r2SCAN with semicore states predicts that a Ga atom (bonded to 4 O at 1.81 to 1.89 Å) (the highest in coupling of 3 such) in a-InGaZnO4 (low density, 5.24 g/cc) (quenched, defect-free, sample ID 1) (remark: such values missed their lab check; a learned potential made the glass; the sign means little, as η is near 1) has a quadrupole interaction constant C_Q of the ⁷¹Ga nucleus of -21.5 MHz.